Computed values

compound  case  method  remark  most stable defect charge state with the Fermi energy at the amorphous InGaZnO4 valence-band edge [e]  most stable charge state when EF lies at the CBM of a-InGaZnO4 [e]
interstitial O near the interface of amorphous SiO2 on amorphous InGaZnO4  3.7 Å into the amorphous InGaZnO4 from interface 1, bonded to 1 O at charge +2, bonded to 2 Ga + 1 In at charge -2  TASK  one site in one model; shallow levels aren't counted; includes a wider rearrangement of the stack; the defect moves or rebonds away from this site; its depth differs with its charge  2  -2
nitrogen interstitial close to the amorphous Al2O3/amorphous InGaZnO4 interface  1.1 Å into the amorphous InGaZnO4 from interface 1, bonded to 1 Ga + 2 O at charge +3, bonded to 1 Al + 1 Ga + 1 O + 1 Zn at charge -1  r2SCAN meta-GGA  one site in one model; shallow levels aren't counted; a more oxidized form may be more stable  3  0.00